| compound | system | theory | remark | infrared intensity (per cell, field normal to the surface) [km/mol] |
|---|---|---|---|---|
| clean Si(001)-2×1 | band of the antisymmetric deformation of GeH3 bonded to Si (2 modes per cell) at the reacting site after the step GeH4(g) → GeH3* + H* (at the two atoms of one dimer (bare Si and bare Sn)), 2.4 nm² cell | PBEsol | not checked against measurements; the product may have lower forms | 1.9 |
| OH-terminated α-cristobalite SiO2(101) with 4.9 single Si-OH groups per nm² | band of the Si-O stretch of OH bonded to Si (one mode per cell) at the reacting site after the step O-HfCl3* + MeOH → O-HfCl2(OMe)* + HCl (earlier: HfCl4 binds at O-H and loses Cl as HCl), 1.6 nm² cell | r2SCAN+rVV10 | not checked against measurements; the product may have lower forms | 60 |
| bare Ru(0001) surface | band of the C-C stretch of CH2 bonded to C and two Ru (mixed with the scissor of CH2 bonded to C and two Ru; one mode per cell) at the reacting site after the step Et* → CH2=CH2* + H* (earlier: Et is adsorbed alone), 1.0 nm² cell | rev-vdW-DF2 | not checked against measurements; the product may have lower forms | 1.2 |
| hydroxylated monoclinic HfO2(-111) with terminal and bridging OH densities of 2.3 and 2.3 nm⁻² respectively | band of the Hf-O stretch of OH bonded to Hf (one mode per cell) at the reacting site after the step (O)2HfCl2* + H2O → (O)2HfCl(OH)* + HCl (earlier: HfCl4 binds at O-H and loses Cl as HCl, then the grafted group loses Cl as HCl to another O-H), 1.3 nm² cell | rev-vdW-DF2 | not checked against measurements; the product may have lower forms | 1.4 |